DFT results

When a (101)-oriented surface of Nb<sub>2</sub>Cu [I4/mcm, no. 140] (t<sub>film</sub> = 3.8 Å) is calculated with HSE06 (remark: doubtful: it includes the strain energy of another functional's geometry), the surface energy per unit area is 2.13 J m⁻².
When a (111)-oriented surface of cubic titanium trialuminide (t<sub>film</sub> = 11.4 Å) is calculated with PBEsol, the surface energy per unit area is 1.13 J m⁻².
When the (110) surface of MoPt2Ge3 [Pmc21] (10.1 Å film) is calculated with WC (remark: doubtful: it includes the strain energy of another functional's geometry), the surface energy per unit area is 1.76 J m⁻².
We ran HSE06 on a (100)-oriented surface of BaMn<sub>2</sub>Bi<sub>2</sub> [I4/mmm, no. 139] (t<sub>film</sub> = 6.8 Å) (remark: not the ground state; doubtful: it includes the strain energy of another functional's geometry) and found that its surface energy per unit area is 1.00 J m⁻².
When the (001) surface of LiAlSi2O6 [C2/c] (4.9 Å film) is calculated with HISS (remark: doubtful: it includes the strain energy of another functional's geometry), the surface energy per unit area is 1.62 J m⁻².
We ran PET-OMat-S (machine-learned potential) on a (10-10)-oriented surface of ZrCuAl [P-62m, no. 189] (t<sub>film</sub> = 5.7 Å) and found that its surface energy per unit area is 1.88 J m⁻².
When a (11-20)-oriented surface of CuZnOS [P3m1, no. 156] (t<sub>film</sub> = 8.3 Å) is calculated with vdW-DF2 (remark: doubtful: it includes the strain energy of another functional's geometry), the surface energy per unit area is 0.42 J m⁻².
We ran PBEsol on a (100)-oriented surface of Au<sub>3</sub>SnSb<sub>2</sub> [I4/mmm, no. 139] (t<sub>film</sub> = 4.0 Å) and found that its surface energy per unit area is 0.61 J m⁻².
We ran r²SCAN+SOC on a (100)-oriented surface of Rh<sub>3</sub>In [Pmmn, no. 59] (t<sub>film</sub> = 6.8 Å) (remark: doubtful: it includes the strain energy of another functional's geometry) and found that its surface energy per unit area is 1.54 J m⁻².
When a (001)-oriented surface of BaAg<sub>2</sub>AlSe<sub>4</sub> [I222, no. 23] (t<sub>film</sub> = 12.0 Å) is calculated with r²SCAN+SOC (remark: doubtful: it includes the strain energy of another functional's geometry), the surface energy per unit area is 0.35 J m⁻².
We ran SevenNet-l3i5 (machine-learned potential) on the (100) surface of MoCr3Rh4 [I4/mmm] (3.7 Å film) (remark: not the ground state) and found that its surface energy per unit area is 1.69 J m⁻².
When a (110)-oriented surface of HfTi<sub>3</sub>C<sub>2</sub>N<sub>2</sub> [P4mm, no. 99] (t<sub>film</sub> = 8.7 Å) is calculated with r²SCAN+SOC (remark: doubtful: it includes the strain energy of another functional's geometry), the surface energy per unit area is 1.40 J m⁻².
When the (100) surface of Ta2VRu5 [Pbam] (10.7 Å film) is calculated with PBEsol, the surface energy per unit area is 3.23 J m⁻².
When a (100)-oriented surface of Zr<sub>4</sub>RhGa [I422, no. 97] (t<sub>film</sub> = 6.6 Å) is calculated with PBEsol, the surface energy per unit area is 1.98 J m⁻².
We ran HSE06 on a (010)-oriented surface of ZnVO<sub>3</sub> [Cmcm, no. 63] (t<sub>film</sub> = 5.1 Å) and found that its surface energy per unit area is 0.72 J m⁻².
We ran HSE06 on the (11-20) surface of Ga3BN2P2 [P3m1] (8.3 Å film) (remark: doubtful: it includes the strain energy of another functional's geometry) and found that its surface energy per unit area is 0.39 J m⁻².
We ran r²SCAN+SOC on the (110) surface of V4MoIr5 [P4/mmm] (5.8 Å film) (remark: doubtful: it includes the strain energy of another functional's geometry) and found that its surface energy per unit area is 3.28 J m⁻².
We ran HSE06 on the (010) surface of InAlBSb3 [Imm2] (4.2 Å film) (remark: doubtful: it includes the strain energy of another functional's geometry) and found that its surface energy per unit area is 0.43 J m⁻².
We ran BEEF-vdW on a (100)-oriented surface of Hf<sub>3</sub>Si<sub>2</sub> [P4/mbm, no. 127] (t<sub>film</sub> = 14.0 Å) (remark: doubtful: it includes the strain energy of another functional's geometry) and found that its surface energy per unit area is 2.49 J m⁻².
We ran PET-OMat-S (machine-learned potential) on a (100)-oriented surface of Rb<sub>2</sub>HgGeSe<sub>4</sub> [I-4, no. 82] (t<sub>film</sub> = 7.7 Å) and found that its surface energy per unit area is 0.12 J m⁻².
We ran PET-OMat-S (machine-learned potential) on a (100)-oriented surface of VPt<sub>7</sub> [I4/mmm, no. 139] (t<sub>film</sub> = 3.9 Å) and found that its surface energy per unit area is 1.95 J m⁻².
When a (110)-oriented surface of Ta<sub>5</sub>Mo<sub>4</sub>Co [P4/mmm, no. 123] (t<sub>film</sub> = 6.8 Å) is calculated with MACE-MPA-0 (machine-learned potential), the surface energy per unit area is 2.62 J m⁻².
When the (11-20) surface of CrRh3 [P-6m2] (8.0 Å film) is calculated with PBEsol, the surface energy per unit area is 3.05 J m⁻².
When a (11-20)-oriented surface of Mg<sub>2</sub>Cd<sub>3</sub>S<sub>4</sub>Se [R3m, no. 160] (t<sub>film</sub> = 6.2 Å) is calculated with r²SCAN, the surface energy per unit area is 0.54 J m⁻².